CoNi7Si2Ge2 (space group Pm), Al substituting for Si (next to 10 Ni), 1 in 4 / rev-vdW-DF2 (remark: doubtful: it includes the strain energy of another functional's geometry) / substitution energy: -0.1 eV